DFT results

Task: estimate the HSE06 result for intermetallic W2Co2NiRh in C2 (biaxially strained by +0.8% in the (001) plane).
Answer: calculated band gap 0.00 eV

Q: What does HSE06 give for Zr3IrCoNiAl3 in P-6 (biaxially strained by +3.6% in the (0001) plane)?
A: The mean density of states in a window of roughly ±0.2 eV centred on E_F is 0.274 states/eV per atom.

Task: estimate the PET-OMAD-S (machine-learned potential) result for intermetallic TaZn7 in Fm-3m (ε_[111] = +3%, uniaxial).
Answer: E_strained − E_unstrained 5.673 meV/atom and axial stress under uniaxial loading (tensile positive) 4.105 GPa

Q: What does PBEsol give for intermetallic W4IrRhAl6 in P-3m1?
A: The mean density of states in a window of roughly ±0.4 eV centred on E_F is 0.419 states/eV per atom.

Task: estimate the PBEsol result for SrMg2As2O8 in P-3 (remark: doubtful).
Answer: orientationally averaged effective hole mass (harmonic average) 7.787 mₑ

Task: estimate the HSE06 result for Pu2SOF2 in P-4m2 (P-4m2 ordering, 67% unlike pairs).
Answer: largest atomic spin magnetic moment 4.522 μ_B

Task: estimate the OFR2 result for intermetallic BaSrIrMg in R3m (biaxially strained by -1.2% in the (0001) plane).
Answer: mean density of states in a window of roughly ±0.2 eV centred on E_F 0.775 states/eV per atom

Q: What does MACE-MPA-0 (machine-learned potential) give for Mg2Co10As3P in C2?
A: The V/N is 12.8 Å³/atom.

Task: estimate the PBEsol result for intermetallic ZnFeIr2 in Fm-3m.
Answer: θ_D^el 358.9 K

Q: What does HSE06 give for the scandium cobalt gallium germanide Sc2CoGaGe in C2/m ([100] axis strained by -4.5%, remaining dimensions unchanged)?
A: The calculated band gap is 0.00 eV.

Q: What does r2SCAN give for Cd5PbS3Se3 in P3m1 (fixed Cd5HgS3Se3 cell)?
A: The orientationally averaged effective hole mass (harmonic average) is 1.823 mₑ.

Task: estimate the MACE-MPA-0 (machine-learned potential) result for the magnesium aluminum bismuth oxide Mg2AlBiO6 in R3 (biaxially strained by -0.8% in the (0001) plane).
Answer: E_strained − E_unstrained 1.489 meV/atom and direction-averaged in-plane stress σ_ip (positive for tension) -2.712 GPa